Simulation summary

monoclinic C2N2Ta3W (Cm)
functional: GGA-PBE
distance from carbon to the closest atom in its first coordination shell: 2.200 angstrom
maximum first-shell bond length around carbon: 2.266 angstrom

Sn3Si4C5Ge2 (Cm)
functional: GGA-PBEsol
distance from carbon to the closest atom in its first coordination shell: 1.824 angstrom
maximum first-shell bond length around carbon: 2.422 angstrom

monoclinic C3Si3Ta5Ti (Cm)
functional: GGA-PBEsol
distance from carbon to the closest atom in its first coordination shell: 2.088 angstrom
maximum first-shell bond length around carbon: 2.336 angstrom

monoclinic CGeSi2 (Cm)
functional: GGA-PBEsol
distance from carbon to the closest atom in its first coordination shell: 1.904 angstrom
maximum first-shell bond length around carbon: 1.992 angstrom

monoclinic C5Sn6 (C2/m)
functional: GGA-PBEsol
distance from carbon to the closest atom in its first coordination shell: 2.320 angstrom
maximum first-shell bond length around carbon: 2.446 angstrom

monoclinic CCrNTi (Cm)
functional: GGA-PBEsol
distance from carbon to the closest atom in its first coordination shell: 2.021 angstrom
maximum first-shell bond length around carbon: 2.112 angstrom

Zr2Nb3C2N3 (Cm)
functional: GGA-PBEsol
distance from carbon to the closest atom in its first coordination shell: 2.155 angstrom
maximum first-shell bond length around carbon: 2.274 angstrom

monoclinic C2Ge2Si3Ta (Pm)
functional: GGA-PBE
distance from carbon to the closest atom in its first coordination shell: 1.811 angstrom
maximum first-shell bond length around carbon: 1.891 angstrom

monoclinic C3HfMoTa (C2/c)
functional: GGA-PBE
distance from carbon to the closest atom in its first coordination shell: 2.203 angstrom
maximum first-shell bond length around carbon: 2.285 angstrom

monoclinic ordered Ta3.5Nb0.5CN (Pm)
functional: r²SCAN
distance from carbon to the closest atom in its first coordination shell: 2.180 angstrom
maximum first-shell bond length around carbon: 2.186 angstrom

monoclinic ordered Hf0.5Ti2.5WC4 (C2/m)
functional: r²SCAN
distance from carbon to the closest atom in its first coordination shell: 2.139 angstrom
maximum first-shell bond length around carbon: 2.241 angstrom